When carbon substituting for nitrogen (C_N) (site 1 of 3) in hexagonal hafnium zirconium nitride (HfZr5N6) [P-6m2, #187] (5.56% C doping) is calculated with r2SCAN meta-GGA, the lattice parameter a is 3.183 Å, the lattice parameter c is 16.46 Å, the average of the 6 shortest interatomic distances from the doping site is 2.290 Å and the relative variation of the volume per atom is 0.437 %.